With HSE06@PBE, we obtain for Cs3ZnBr5 [I4/mcm] (-3% biaxial strain in the (001) plane) a computed bandgap of 4.9 eV.